DFT results

[PET-OMat-S (machine-learned potential)] SnPb₄Se₃Te₂ in R3m, no. 160: formation energy per atom = -0.47 eV per atom
[MS0] In₂Pb₂S₃Po₂ in P-3m1, no. 164 (remark: doubtful: it includes the strain energy of another functional's geometry): formation energy per atom = -0.28 eV per atom
[SCAN] AlGaCu₂O₂Se₂ in C2, no. 5 (remark: doubtful: it includes the strain energy of another functional's geometry): formation energy per atom = -1.07 eV per atom
[r2SCAN] Al₂Zr₅C₂N in R-3m, no. 166: formation energy per atom = -1.03 eV per atom